Crystal; Space group; System; Functional; Remark; Frequency of resonant phonon scattering [THz]
3C-SiC; F-43m; Mn on Si's site, charge +1, 2 unpaired electrons; PBEsol (partly with r2SCAN force constants) + T-matrix; "not checked against measurements; the defect's scattering is probably a little low; a weak resonance can come from the cell's size; leaves out scattering by the defect's spin or reorientation; from a small supercell, whose images affect the defect strongly"; 6.4